DFT results

Formula; Space group; Case; Theory; Computed bandgap [eV]
monoclinic C6H14O5; C2, no. 5; -; rVV10; 5.45
cubic Ba2AlBiO6; Fm-3m, no. 225; -; DFT (PBEsol); 0.00
orthorhombic C2H4S2; Pna21, no. 33; at 3 GPa; rVV10; 1.60
1T-vanadium(IV) sulfide; -; at 4.5 GPa; vdW-DF-cx; 0.00